BiSb3S2Se2Te2 (space group Pm, #6), -3.6% uniaxial strain along [100] by PET-MAD-S 1.6+D3(BJ) (machine-learned potential) => volume 28.7 Å³ per atom
ordered CuSn0.5Si0.5Cl6 (space group P-1, #2) by r2SCAN => density 2.864 g/cm³, mean distance to the nearest neighbour 2.252 Å, lattice constant a 6.967 Å, lattice constant b 7.181 Å, lattice constant c 8.820 Å, mean distance from the Cl site to its first shell of neighbours 2.416 Å
Hf3TiS8, sheet, +3% biaxial strain in its plane by HSE06 => calculated smallest direct gap 1.810 eV, mean in-plane stress, positive in tension 2.709 N/m
Ga6NAs5 (space group P3m1, #156) by HSE06 => calculated band gap 0.00 eV
BaGa2Se2Te2 (space group Cccm, #66) by HISS => transverse speed of sound in a polycrystal 1.761 km/s, elastic Debye temperature 182.2 K
CaSn4Se5 (space group R-3m, #166) by r2SCAN => volume 27.3 Å³ per atom
ordered HfNiSi0.5Ge1.5 (space group Amm2, #38) by r2SCAN => calculated band gap 0.00 eV
In5AsAlP7 (space group R3m) by PBEsol => density of states within about 0.4 eV of the Fermi level 0.145 states/eV per atom